zinc monosulfide, film, in (10-10) orientation,, roughly 10 Å in thickness, outermost S sites occupied by Te by HSE06 hybrid DFT => computed band-gap energy 1.8 eV
orthorhombic TiVO4 in Cmmm, #65, (010) face, 13.2-Å-thick slab by DFT-LDA => computed band-gap energy 0.0 eV
BiCuSeO in P4/nmm by DFT (PBEsol) => computed band-gap energy 0.2 eV [measured: band gap 0.8 eV (ZrSiCuAs type, indirect)]
rock-salt titanium(IV) carbide in Fm-3m, #225, (001) face, 10.7-Å-thick slab by r2SCAN meta-GGA => computed band-gap energy 0.0 eV